Computed values

- NH4BF4 (No. 81): the Bethe-Salpeter equation for an X-ray absorption spectrum (on r2SCAN's bands) BSE absorption cross-section at the first B K-edge peak 17.293 Mb